Formula & Space group & Functional & Formation energy per atom [eV per atom] \\
\hline
Na2K2SSe & P4mm & PBEsol & -0.89 \\